DFT results

Formula  Space group  Functional  Computed min. direct gap [eV]
BaK4P2Se  No. 140  HSE  1.46